DFT results

Formula, Space group, Theory, Nearest neighbours (Zn–Zn) [Å], Nearest neighbours (Zn–Ga) [Å]
Zn5Ga, Amm2, r2SCAN meta-GGA, 2.55, 2.62